Q: What does r²SCAN+rVV10 give for initially bare wurtzite ZnO(10-10), after adsorbing 0.7 HF per nm² (1.34 nm² cell) (remark: from a provisional projection)?
A: The bond-averaged F-Zn ICOHP for added F atoms with Zn coordination number 2 is -1.49 eV and the ICOBI_avg (F–Zn) for added F with 2 F–Zn bonds is 0.18.